Simulation summary

Ba2TiSi2O8 (space group P4bm), gap: G0W0, wavelength: 589, thickness: 500; an independent-particle absorption spectrum (r²SCAN, shifted to G0W0's gap); calculated optical absorption edge minus bandgap: 0.07 eV; real refractive index (589 nm): 1.71; birefringence (λ = 589 nm): 0.051; vs lab value: refractive index = 1.775 (fresnoite), size of the birefringence = 0.01 (fresnoite, single crystal, at 589 nm, synthetic)
Ba2MnTaO6 (space group I4/mmm); r2SCAN; magnetization M: 0.00 μ_B/atom
Ba2BiScO6 (barium bismuth scandium oxide) (space group Fm-3m); HSE06; calculated Eg: 3.55 eV
RbVO2 (rubidium vanadium oxide) (space group P2_12_12_1); r²SCAN+U; ΔHf: -2.14 eV/atom
Sr3Mn2Cu2As4 (space group Immm); r2SCAN; magnetization M: 0.00 μ_B/atom
KF·2H2O (space group Pmc21); r²SCAN+rVV10; ρ_calc: 1.75 g/cm3; energy above the lowest-energy combination of other phases: -5 meV per atom; E_coh: 3.66 eV/atom; vs lab value: density = 1.671 g/cm³ (orthorhombic)
CaCrF6 (space group R-3); r²SCAN+U; calculated smallest direct band-gap energy Eg,dir: 1.26 eV
Mn2FeO3 (manganese iron oxide) (space group Immm); r²SCAN+U; cell volume per atom: 10.7 Å^3/atom
FeF3 (iron fluoride) (space group C2); r²SCAN+U; maximum local magnetic moment: 4.06 μB; saturation magnetic polarisation Js: 0.23 T; magnetic energy difference ΔE = E_other − EFM (lowest-energy other order): -103 meV per magnetic atom; vs lab value: FeF3 (R-3c): saturation magnetisation = 0.004 T (300 K, weak net moment of antiferromagnet); FeF3 (pyrochlore, Fd-3m): ordered moment = 3.32 μB (for Fe, neutron diffraction)
Sr2VI6 (strontium vanadium iodide) (space group R-3); PBE; magnetization M: 0.33 μ_B/atom
O6Rh2SbTl (space group R-3), temperature: 300; Boltzmann equation in PET-MAD, on a structure that the potential relaxed and DFT didn't; coherence fraction κC/κL at 300 K (MLIP, BTE): 2 %; relative weight of the four-phonon channel in the scattering of phonons that carry heat, from MLIP-based Boltzmann transport at 300 K: 10 %; mean free path above which phonons carry half of the heat at 300 K (Boltzmann transport, machine-learned potential): 31.1 nm
MgP4 (magnesium phosphide) (space group P2_1/c); r²SCANh; calculated Eg: 1.24 eV